Computed values

[PBEsol] Ti2TaMo3 (P3m1): C33 = 266.4 GPa, C44 = 79.47 GPa, directionally averaged bare plasma frequency = 5.130 eV, ħω_p,ab = 4.968 eV, ħω_p,c = 5.440 eV, ρ × λ (directional average) = 7.945 10⁻¹⁶ Ω m²